Computed values

With r2SCAN, we obtain for GaAlAs2 [P-4m2] a net magnetic moment μ of 0.0 μB per atom.